Calculated properties

formula  space group  theory  electrical resistivity due to phonon scattering at room temperature along the least resistive direction [μΩ-cm]  resistivity anisotropy ρ_max/ρ_min  resistivity due to phonon scattering at 77 K, calculated with Ziman's formula [μΩ-cm]  temperature coefficient of resistivity (TCR) due to electron-phonon scattering at room temperature [% per K]  τ_Drude(300 K) [fs]  ħω_p (PBEsol) [eV]
ZrGeSb  P4/nmm  PBEsol  14.49  4.33  2.79  0.37  13.1  4.39